Calculations on Y2Hf2O7 pyrochlore with r2SCAN meta-GGA yield a computed minimum direct band gap of 3.76 eV.
Calculations on scheelite HfGeO4 with HSE06 hybrid DFT yield a computed minimum direct band gap of 6.31 eV.
Calculations on Sr7SiN6 (Pbcn) with HSE06 hybrid DFT yield a computed minimum direct band gap of 2.20 eV.
Calculations on Y3BiS6 (P21/m) with HSE06 hybrid DFT yield a computed minimum direct band gap of 2.65 eV and a computed SOC-corrected band gap of 2.03 eV.
With HSE06 hybrid DFT, we obtain for BiZrO4 (P-1, triclinic) a computed minimum direct band gap of 2.26 eV and a computed SOC-corrected band gap of 2.26 eV.
With HSE06 hybrid DFT, we obtain for AgMgGaSe3 (Cm, monoclinic) a computed minimum direct band gap of 1.36 eV and a computed SOC-corrected band gap of 1.29 eV.
Calculations on RbInW2O8 (P-3m1, trigonal) with HSE06 hybrid DFT yield a computed minimum direct band gap of 6.43 eV, a computed SOC-corrected band gap of 6.33 eV, a density ρ of 4.94 g/cc and an energy above the convex hull of competing phases of -18 meV per atom.
Calculations on Lu2(CN2)3 (R-3c, rhombohedral) with HSE06 hybrid DFT yield a computed minimum direct band gap of 5.49 eV.
With HSE06 hybrid DFT, we obtain for CuZn3InS5 (P1, triclinic) a computed minimum direct band gap of 2.18 eV.
Calculations on In6IrO12 (R-3, rhombohedral) with HSE06 hybrid DFT yield a computed minimum direct band gap of 1.91 eV.
In experiments on Zn2TiO4 (cubic inverse spinel, Fd-3m), the optical gap is 3.56 eV (direct Tauc plot, phase assigned within multiphase powder, diffuse reflectance Tauc plot). In experiments on Zn2TiO4 (spinel, Fd-3m), the density is 5.12 g/cm³. Calculations on Zn2TiO4 (P4322) with HSE06 hybrid DFT yield a computed minimum direct band gap of 4.24 eV, a density ρ of 5.32 g/cc and an energy above the convex hull of competing phases of 18 meV per atom.
Calculations on Sr2W2N5 (C2/m, monoclinic) with HSE06 hybrid DFT yield a computed minimum direct band gap of 0.94 eV, a density ρ of 7.29 g/cc and an energy above the convex hull of competing phases of 39 meV per atom.
With HSE06 hybrid DFT, we obtain for AgSnF6 (P-1) a computed minimum direct band gap of 2.97 eV.
With HSE06 hybrid DFT, we obtain for InAsTe3 (P2_1/m, monoclinic) a computed minimum direct band gap of 0.48 eV.
With HSE06 hybrid DFT, we obtain for RbBiTe2 (R-3m, rhombohedral) a computed minimum direct band gap of 1.85 eV.
With HSE06 hybrid DFT, we obtain for Mg2SnGeP4 (I-4) a computed minimum direct band gap of 2.27 eV.